We ran DFT (r2SCAN) on GaGdPd2Si2 (Cmmm) and found that its ΔH_mix relative to GdPd2Ga3 (P6/mmm) and GdPd2Si3 (P6/mmm) is -23.65 meV/atom, its Hill-averaged Poisson ratio is 0.309, its longitudinal wave velocity of the polycrystalline aggregate is 5.080 km s⁻¹, its isotropic aggregate V_S is 2.672 km s⁻¹ and its Debye temperature Θ_D from the average sound velocity is 348.5 K.